Simulation summary

tetragonal BaAl$_{2}$Si$_{2}$ [I4/mmm] | r²SCAN | energy of formation -0.36 eV/atom
cubic PbICl (lead chloroiodide) [F-43m] | r2SCAN+rVV10 | energy of formation -0.98 eV/atom
hexagonal LiMoB$_{4}$ [P6/mmm] | r²SCAN | net moment 0.00 μB/atom
rhombohedral InAl$_{3}$Se$_{5}$ [R32] | HSEsol | net moment 0.00 μB/atom
Rb2La(N3)Te2 [P-3m1] | r2SCAN+rVV10 | energy of formation -0.96 eV/atom
hexagonal ScNi$_{2}$Al$_{3}$ [P6/mmm] | r²SCAN | shear modulus 82 GPa | Young's modulus 203 GPa
monoclinic KFeCr$_{2}$O$_{8}$ [C2/m] | r²SCAN | energy of formation -1.89 eV/atom
monoclinic Mg$_{3}$V$_{2}$O$_{5}$ [P2$_{1}$/m] | r²SCAN | density 4.43 g/cm³ | energy above competing phases 21 meV/atom | cohesive energy 5.53 eV/atom
EuRe2Al4 [I4/mmm] | r²SCAN | energy of formation -0.34 eV/atom
monoclinic RbFeO(SO$_{4}$) [P2$_{1}$] | r²SCAN | density 3.06 g/cm³ | energy above competing phases 39 meV/atom | cohesive energy 4.58 eV/atom
monoclinic PNH$_{2}$F$_{2}$ [P2$_{1}$/c] | r2SCAN+D4 | density 2.03 g/cm³ | energy above competing phases 126 meV/atom
Bi2S11 [P-1] | r²SCAN | mass that the first step takes up as O2 24.9 %
orthorhombic Cs$_{2}$MoI$_{3}$Br$_{3}$ [Amm2] | r2SCAN+rVV10 | energy of formation -1.15 eV/atom
hexagonal U$_{6}$Co$_{9}$B$_{4}$ [P6/mmm] | r²SCAN | net moment 0.23 μB/atom
Bi2InTe3Cl3 [R-3] | r2SCAN+rVV10 | density 5.93 g/cm³ | energy above competing phases 26 meV/atom | cohesive energy 2.90 eV/atom
BePdF6 [P-1] | HSE06 | calculated least direct gap 3.51 eV